DFT results

Within DFT-PBEsol, Ca2 F2 O1 (Cmmm) (pressure: 3 GPa) is found to have a volume of 13.6 Å³/atom.